Computed values

clerite (MnSb₂S₄) | HSE06 hybrid DFT | calculated band gap Eg 1.64 eV [expt.: MnSb2S4 (phase not stated): band gap 1.0 eV (600 to 750 K, thermal gap, electrical conductivity)]
potassium magnesium chloride (KMgCl₃) (space group Pnma) | HSE06 hybrid DFT | calculated band gap Eg 6.13 eV